| compound | space group | system | theory | remark | result |
|---|---|---|---|---|---|
| polar orthorhombic hafnium oxide | Pca21 | defect pair of N at the O position and Sr at the Hf position, charge 0, spin 1/2, on the O site with 3 Hf at a mean 2.10 Å, about C1 symmetry, nucleus: Sr with 7 O at 2.34 to 2.92 Å and 1 N at 2.71 Å, part of the defect, 2.71 Å from the atom with the most spin | HSE06 | the electron may be partly the host's own; the isotropic part lacks core polarization | smallest-magnitude principal value of the ⁸⁷Sr hyperfine tensor -0.20 MHz; ⁸⁷Sr A-tensor principal component (second largest in magnitude) 0.72 MHz; ⁸⁷Sr principal hyperfine coupling constant of largest magnitude 0.91 MHz |
| α-cristobalite SiO2(101) with 4.9 single silanols per nm² | - | C atom (in C4H10BO2; bonded to 2 H, O and C; one of 2 alike) of the adsorbed product of the step O-H* + B(OEt)3 → O-B(OEt)2* + EtOH, coverage 0.61 per nm² | r2SCAN+rVV10 | the product may have lower forms | interatomic distance between bonded C and H atoms 1.09 Å; interatomic distance between bonded C and O atoms 1.44 Å; C–C bond length 1.51 Å; height relative to the topmost heavy atom of the surface before adsorption 1.5 Å |